| Formula | System | Theory | Remark | Transition-state energy (relative to the separated reactants) [eV] | Activation barrier (from the adsorbed state) [eV] | Shift of the transition-state energy by the inhibitor (inhibited less uninhibited surface, each at its best site) [eV] | Reaction energy (from the separated reactants to the adsorbed products) [eV] | Reaction energy (from the separated reactants to the separated products) [eV] |
|---|---|---|---|---|---|---|---|---|
| a-SiO2 with a surface OH coverage of 4.1 per nm² | reaction Mo(CO)6 → Mo(CO)5* + CO at a full inhibitor layer of benzotriazole (bound by benzotriazole + OH* → C6H4N3* + H2O; 2.1 per nm²), less one molecule per cell,, 1.45 nm² periodic slab model | r2SCAN+rVV10 | not checked against measurements; one patch of a glass that a learned potential made; the reference layer relaxed to a lower form; the slab has a lower form | 0.72 | 1.30 | 0.35 | 0.12 | 0.39 |